Compound, Space group, Functional, Conduction-band effective mass [m0]
cubic BiRhZr, F-43m, r2SCAN meta-GGA, 1.53
rhombohedral SrRbCsTe2O8, R3m, DFT (PBEsol), 0.47
K2ThPbSeS3, Pm, r2SCAN meta-GGA, 0.88
trigonal Ca2SrN2, P-3m1, r2SCAN+rVV10, 0.27